- Cs4SnO4 (space group P-421c): DFT-r2SCAN magnetization M 0.00 μB per atom
- β-MoGe2 (space group I4/mmm), spin-orbit: if heavy: phonons alone in r2SCAN, at 300 K resistivity due to electron-phonon scattering at room temperature 27.12 uOhm cm, r2SCAN electron mean free path at room temperature, including any spin-orbit correction 22.6 nm [measured: MoGe2 (phase not stated): resistivity 153 μΩ cm]
- Sr2VMoO6 (space group P4/mmm): DFT-r2SCAN ρ 5.77 g/cm^3, formation energy ΔE_cp relative to the most competing phases 30 meV/atom, atomization energy per atom 5.93 eV/atom, electronic density of states at the Fermi level N(E_F) 0.27 per eV per atom
- half-Heusler LaPdBi(1 0 0) slab: DFT-r2SCAN (remark: may be polar) surface formation energy 0.85 J m⁻²
- Fe2Co7Al2B8 (space group Imm2): r2SCAN, harmonic r²SCAN maximum phonon frequency ω_max 825 cm^-1, lowest r2SCAN vibrational frequency among modes that double the unit cell (negative for an imaginary mode) 37 cm^-1, first phonon band gap edge ratio from r2SCAN (upper/lower, 1 when there is no gap) 1.08, volumetric heat capacity at 298 K in the harmonic approximation (r2SCAN) 3.6 MJ/(m³·K)
- SrBeSi (space group P63/mmc): DFT-r2SCAN Δω = ω(compressed) − ω_0 of the highest Raman-active mode at 1% linear compression 19.2 cm^-1
- Mn3As (space group Cmcm): DFT-r2SCAN ρ 6.51 g/cm^3, formation energy ΔE_cp relative to the most competing phases -2 meV/atom, atomization energy per atom 3.41 eV/atom, electronic density of states at the Fermi level N(E_F) 0.57 per eV per atom
- columbite-type tin dioxide, temperature: 300, grain: 20: DFT-r2SCAN lattice thermal conductivity along the c axis at room temperature (BTE, r2SCAN) 31.33 W/(m K) [measured: SnO2 (tetragonal, P42/mnm): thermal conductivity 51.4 W/(m K) (single crystal, along c, 298 K, laser flash)]